First-principles data

[RPBE//rev-vdW-DF2] surface reaction CHOH* → CH* + OH* on the Si termination of HfSi(210) indexed with b < c < a (remark: not checked against measurements): energy of reaction with all species adsorbed separately = -1.47 eV
[HSE06] rhombohedral perovskite LaAlO3, Be-for-La substitution (Be_La), chemical potentials referenced to the elemental phases (remark: a hybrid suits this metal reservoir poorly; not checked against measurements): defect formation energy at mid-gap = 5.10 eV, q minimizing the formation energy E_f(q) at EF = Eg/2 above the VBM = -1 e, defect formation energy ΔHD,q (q = +1, EF = EV) = 6.53 eV, defect formation energy ΔHD,q (q = -1, EF = EV) = 7.84 eV
[LDA on r²SCAN+rVV10 geometries] shorted FeCAP made of (001)-oriented Pca21 Hf0.5Zr0.5O2 and Mo(110) electrodes, 8 cation planes thick, ordered alloy, bcc Mo strained to fit the film, abrupt single-domain model, polarization counted from cubic fluorite, with Sc in place of all the outermost cations and 1/2 O removed for each outermost cation at its top interface, at the bottom electrode (remark: the same calculation in r2SCAN+rVV10 missed its lab check; includes any change in the interface's bonding): Φn(P away from electrode) − Φn(P toward electrode) = 0.00 eV
[r2SCAN] amorphous In-Ga-Zn-O (In:Ga:Zn = 1:4:1), O atom (bonded to 3 Ga and 1 Zn; 3.92 Å from the defect) at an O vacancy holding one H (charge -1; as H on metal; the missing O was bonded to 3 Ga and 1 Zn; nearest metals Ga at 1.5 Å, Ga at 1.8 Å, Zn at 2.2 Å, Ga at 2.4 Å and Zn at 3.4 Å) (remark: such values missed their lab check; a learned potential made the glass; it may ionize in a larger cell; metals trap two of the electrons, and in HSE06 such forms are almost never as stable as charge +1): oxygen-17 quadrupolar coupling C_Q = -3.41 MHz, ηQ = 0.77
[RPBE//rev-vdW-DF2] dissociation of adsorbed CH3CH2CHCH2 into adsorbed CH3CHCHCH2 and H on Ir(100) (remark: not checked against measurements): energy of reaction with all species adsorbed separately = -0.46 eV
[PBEsol on r²SCAN geometries] cubic RuSi in No. 221, dissolved Mo, chemical-potential range limited by precipitation of the pure elements or by vacancies forming spontaneously, without other compounds as competing phases (remark: not checked against measurements; this route is in doubt): activation energy for interstitial diffusion at equilibrium under Ru-rich conditions, referenced to the most stable site = 8.89 eV, activation energy for interstitial diffusion at equilibrium under Si-rich conditions, referenced to the most stable site = 9.81 eV
[PBEsol ΔSCF on r²SCAN+rVV10 geometries] a-HfO2 with OH coverage of 6.7 nm⁻², In atom (bonded to 3 Cl, and to 2 O of the surface) of intact adsorbed InCl3, at a coverage of 0.84/nm² (remark: its lab check passed, but had no case like this; one small patch, and a learned potential made the glass; its calibration, in a metal, may not carry over): EB(In 3d5/2) (adsorbate-free surface E_vac = 0, calibrated to one experimental line) = 449.97 eV
[r²SCAN+rVV10] α-cristobalite SiO2(101) with 4.9 single silanols per nm², band of the O-H stretch of hydrogen-bonded OH bonded to Hf and Si (one mode per cell) at the reacting site before the step O-HfI3* + H2S → O-HfI2(SH)* + HI (earlier: HfI4 binds at O-H and loses I as HI), 1.6 nm² cell (remark: such values missed their lab check in r2SCAN+rVV10): harm. freq. = 3491 1/cm, harmonic wavenumber after deuteration (H → D) = 2543 1/cm
[PBEsol on r²SCAN geometries] cubic Mo3Al in No. 223, vacancy-mediated migration of Ca, occupying the Mo lattice site, associated with a missing Mo atom (remark: the same calculation in r2SCAN missed its lab check; an upper bound): Ea for diffusion at constant cv = 2.73 eV
[r2SCAN] a regular Ga atom (as a self-trapping site) near the interface of amorphous Al2O3 on amorphous InGa3Zn2O8, 1.1 Å into the amorphous InGa3Zn2O8 from interface 1, at a site bonded to 4 O, Fermi level at the VBM of amorphous InGa3Zn2O8 (remark: one site in one model; not checked against measurements): E_f(q = 0) relative to the neutral as-built site = 0.00 eV
[r²SCAN+rVV10] LiF(100), ligand transfer F* + TaCl5 → Cl* + TaFCl4, which hands Cl to a top Li atom (originally bonded to 5 F), 1.18 nm² cell (remark: the saddle may be that of another motion): ZPE correction to the activation energy from the adsorbed state = 0.01 eV, zero-point energy correction to the transition-state energy, relative to the separated reactants = 0.00 eV
[ωB97M-V//ωB97X-D3(BJ)] gas-phase protolysis Pt(CH3)3Cp + HCOOH → Pt(HCOO)(CH3)2Cp + CH4 (remark: this method missed its lab check on transition metals' reaction enthalpies): Gibbs free energy change for the reaction at 100 °C and 1 bar = -10.3 kJ mol⁻¹, Gibbs free energy change for the reaction at 200 °C and 1 bar = -5.7 kJ mol⁻¹, Gibbs free energy change for the reaction at 300 °C and 1 bar = -1.1 kJ mol⁻¹, Gibbs free energy change for the reaction at 400 °C and 1 bar = 3.5 kJ mol⁻¹
[rev-vdW-DF2//r²SCAN+rVV10] β-ZrF4(100) with one extra ZrF4 unit, reaction Zr(NMe2)3* + F* + Ga(NMe2)3(g) → Zr(NMe2)4* + GaF(NMe2)2(g) at the added Zr atom (originally bonded to 6 F), 1.54 nm² slab cell (remark: not checked against measurements; a state may be metastable): ligand uptake energy (negative = exothermic) = 0.91 eV
[r2SCAN] β-Ga2O3 in No. 12, P-for-O substitution (P_O), 3-coordinate O site, mean O–Ga bond length 1.91 Å, spin-only moments 1 μB (charge +2) and 0 μB (charge +1), charge +1 in a higher-lying local minimum (remark: one charge is never the lowest (negative U); the host also self-traps holes; such energies were too low in their lab check): photon energy of vertical emission on hole capture at charge +1, if radiative = 0.30 eV, Franck-Condon photoionization energy for hole release from charge +2 = 2.44 eV
[ωB97X-D3(BJ)] gas-phase ligand exchange between SiHBr3 and BH3 to form SiH2Br2 and BH2Br: molar activation entropy from infinitely separated reactants along the singlet reaction path at 1 bar and 298 K = -146.7 J/(mol K), vibrational zero-point component of Δ‡H on the singlet PES referenced to the separated reactants = 13.3 kJ mol⁻¹
[DD-PBE0 on HSE06 geometries] zincblende GaP, Cu-for-Ga substitution (Cu_Ga), charge -1, spin 1/2, about C1 symmetry, nucleus: P with 1 Cu at 2.29 Å and 3 Ga at 2.33 to 2.36 Å, 2.29 Å from the atom with the most spin (remark: the isotropic part lacks core polarization): ³¹P isotropic hyperfine interaction a_iso = 89.8 MHz, axial hyperfine parameter b of phosphorus-31 (with A∥ = a + 2b) = 37.8 MHz